First-principles data

1. α-cristobalite SiO2(101) with 4.9 single silanols per nm², band of the O-H stretch of OH bonded to Si (2 modes per cell) at the reacting site before the step O-SiMe3* + AlCl3 → O-AlCl2* + SiMe3Cl (earlier: SiMe3(NMe2) binds at O-H and loses NMe2 as HNMe2), 1.6 nm² cell: r2SCAN+rVV10 bond length averaged over the stretching bonds 0.963 Å, longitudinal Cartesian force constant between the bonded atoms 49.0 eV/Å²